C₅H₈Se₃ (space group C2/c) (on the lattice of C5H8Te3) was studied in r2SCAN+D3(BJ), where its mean electron mass equals 2.64 electron masses.

Within r2SCAN, Cs2RbSbF6 (space group Fm-3m) is found to have an onset of strong absorption (10 per μm) of 4.462 eV, a reflectance at 589 nm of 5.732 %, a refractive index at 589 nm of 1.629, an extinction coefficient at 589 nm of 0.000, a refractive index at 193 nm of 1.494 and an extinction coefficient at 193 nm of 0.013.